Calculated properties

[r²SCAN on r²SCAN+rVV10 geometries] 2H-WSe2 (P63/mmc) with Hf on 4.17% of the W sites (6.7×10²⁰ cm⁻³), bulk layered crystal, periodic array of neutral dopants, at the undoped r2SCAN+rVV10 lattice, no spin-orbit coupling (remark: not checked against measurements; the sampled k-points may miss some valleys): Fermi level below the valence band edge (undoped host with as many holes in jellium) = 0.391 eV
[binary-encounter-Bethe (BEB) theory on G0W0 levels//ωB97X-D3(BJ)] gaseous Ir(Me-amd)(CO), name: carbonyl(N,N'-dimethylacetamidinato)iridium (remark: not checked against measurements): peak total electron-impact ionization cross section = 27.4 Å², electron energy at the peak of the ionization cross section = 74 eV
[r²SCAN+rVV10] unsupported (011) nanosheet comprising 8 cationic layers of orthorhombic Pca21-Hf0.5Zr0.5O2, polar direction c, Hf/Zr/Hf/Zr plane sequence, each surface loses 1 O and gains as many NH per 37 Å² cell (remark: not checked against measurements; it may have no barrier to the lower form; only metastable): mean bond length of NH bound to 3 cations (at the polarization's positive face) = 2.30 Å, mean Bader charge of NH bound to 3 cations (at the polarization's positive face) = -1.24 e, mean bond length of O bound to 2 cations (at the polarization's positive face) = 2.00 Å, mean Bader charge of O bound to 2 cations (at the polarization's positive face) = -1.28 e, mean bond length of O bound to 3 cations (at the polarization's positive face) = 2.12 Å, mean Bader charge of O bound to 3 cations (at the polarization's positive face) = -1.31 e
[DFT-HSE06] wurtzite AlN (space group P63mc), Hf on Al's site next to a vacancy of N, charge -1, spin 1/2, about C1 symmetry, nucleus: Al with 3 N at 1.93 to 1.95 Å, 2.83 Å from the atom with the most spin (remark: the isotropic part lacks core polarization): isotropic ²⁷Al hyperfine coupling a = 243 MHz, axial ²⁷Al hyperfine coupling b (A∥ = a + 2b) = 16.4 MHz
[HSE06-D3(BJ) on r²SCAN+rVV10 geometries] antiparallel bilayer of MgBr2 on GaSe midway between AbbA BaC and AbbA CbA stacking, atomic planes listed from the bottom, A/B/C for anions, layers strained to share one in-plane unit cell (remark: not checked against measurements; sensitive to the layer spacing, which this method didn't relax): energy relative to AbbA BaC stacking = 14.60 meV per unit cell
[transition-state theory on rev-vdW-DF2//r²SCAN+rVV10] clean (110) face of GeO2 in the tetragonal rutile structure, etch step CF3I(g) → CF3 (on 1 O) + I (on 1 Ge) (CF3I breaking its C-I bond), 1.07 nm² supercell (remark: not checked against measurements; sensitive to the slab's thickness): log10 of the rate of crossing the barrier in s⁻¹ (from the gas at 1 Torr, per free site, 25 °C) = -16.8, log10 of the rate of crossing the barrier in s⁻¹ (from the gas at 1 Torr, per free site, 250 °C) = -9.0, log10 of the rate of crossing the barrier in s⁻¹ (from the gas at 1 Torr, per free site, 600 °C) = -4.7, log10 of the rate constant of crossing the barrier in s⁻¹ (from the adsorbed state, 25 °C) = -15.8, log10 of the rate constant of crossing the barrier in s⁻¹ (from the adsorbed state, 250 °C) = -3.6, log10 of the rate constant of crossing the barrier in s⁻¹ (from the adsorbed state, 600 °C) = 2.9
[r²SCAN on HSE06 geometries] monoclinic zirconia (space group P21/c, monoclinic), nitrogen incorporated on the oxygen sublattice next to chlorine incorporated on the oxygen sublattice, charge +3, spin 1/2, on the O site with 3 Zr at a mean 2.09 Å and the O site with 3 Zr at a mean 2.09 Å, about C1 symmetry, nucleus: Zr with 6 O at 2.07 to 2.34 Å and 1 N at 2.26 Å, 2.26 Å from the atom with the most spin: quadrupole coupling eQVzz/h of ⁹¹Zr = 30.1 MHz, net spin on the atom (in its Voronoi cell) = -0.005 electrons
[HSE06 on r²SCAN geometries] amorphous GaZnO_x (Ga/Zn = 2/1), O atom (neighbours Ga at 1.87 Å (which has 4 O), Ga at 1.87 Å (4 O), Ga at 2.07 Å (3 O); 3.14 Å from the defect) at an O vacancy (charge 0; the missing O was bonded to 3 Ga; nearest metals Ga at 1.4 Å, Ga at 1.5 Å, Ga at 2.8 Å, Ga at 3.4 Å and Ga at 3.6 Å) (remark: such values missed their lab check; a learned potential made the glass; includes a lasting rearrangement of the glass): quadrupole coupling C_Q of ¹⁷O = 6.20 MHz, field-gradient asymmetry η = 0.41